DFT results

Cu3InO6 [#65] by PBEsol+D3(BJ) (remark: doubtful: it includes the strain energy of another functional's geometry) -> formation energy per atom -0.7 eV atom⁻¹
ordered Mo0.25W0.75 [#63] by MACE-MPA-0 (machine-learned potential) -> formation energy per atom 0.0 eV atom⁻¹
Co3PtN [#115] by DFT-LDA (remark: not the ground state; doubtful: it includes the strain energy of another functional's geometry) -> formation energy per atom -0.1 eV atom⁻¹
TiTaO4 [#14] by PBEsol+DMFT -> calculated energy gap 0.0 eV
VPb2 [#70], on the lattice of TaPb2 by r2SCAN meta-GGA -> magnetic moment per atom 0.7 Bohr magnetons per atom
CdAlF5 [Immm] by r2SCAN meta-GGA -> formation energy per atom -3.3 eV atom⁻¹
Ni2In-type BaF2 by EV93 (remark: doubtful) -> hole effective mass m_h* harmonically averaged over directions 2.608 m_0
GeI3 [#148], at 8 GPa by MN12-L -> calculated direct band gap 1.933 eV
Mn2N [Pbcn], spins ferromagnetic by DFT-LDA (remark: doubtful: it includes the strain energy of another functional's geometry) -> formation energy per atom -0.6 eV atom⁻¹
KHg2PSe4 [#23] by DFT (PBEsol) (remark: doubtful) -> hole effective mass m_h* harmonically averaged over directions 0.363 m_0
VAsO5 [#129], on the lattice of VPO5 by HSE06+D3 -> average nearest-neighbor distance 1.641 Å, average As-site bond length (4 nearest neighbors) 1.671 Å
C6H6N4O2 [#2], at 2 GPa by r2SCAN+D3(BJ)-ATM (remark: doubtful) -> electron band mass 2.40 m_0